Simulation summary

According to r2SCAN, SrBiO3 [C2/c] has a calculated min. direct gap (incl. SOC) of 0.92 eV.
At the r2SCAN level, AuInGeSe3 [Cmcm] shows a calculated min. direct gap (incl. SOC) of 0.59 eV.
According to r2SCAN+rVV10, Cs2NaAlBi2 [Ibam] has a calculated min. direct gap (incl. SOC) of 0.62 eV.
At the r2SCAN+rVV10 level, BaCuScTe3 [Cmcm] shows a calculated min. direct gap (incl. SOC) of 0.55 eV.
According to r2SCAN+rVV10, Cs2LiBi [Cmcm] has a calculated min. direct gap (incl. SOC) of 0.77 eV.
At the r2SCAN+rVV10 level, Rb2ICl [R-3m] shows a calculated min. direct gap (incl. SOC) of 4.00 eV.
At the r2SCAN+rVV10 level, Rb2NaTlAs2 [Ibam] shows a calculated min. direct gap (incl. SOC) of 0.67 eV.
According to r2SCAN, TlGaP4O12 [C2/m] has a calculated min. direct gap (incl. SOC) of 5.41 eV.